## cubic hafnium(IV) nitride (space group I-43d), under uniaxial strain of +2.4% in the [111] direction, other dimensions fixed
GLLB-SC results
mean electron mass: 0.46 m_e

## strontium orthostannate (space group P2₁/c), +0.8% strain applied along the [010] axis
optB88-vdW results
mean electron mass: 0.40 m_e

## scheelite-type lutetium orthovanadate, +1.6% equibiaxial strain in (001)
DFT (PBEsol) results
mean electron mass: 2.10 m_e

## cristobalite-type germanium dioxide (space group P4₁2₁2), (100) biaxial strain, ε∥ = +2.4%, ε⊥ = 0
HSE06 hybrid DFT results
mean electron mass: 0.46 m_e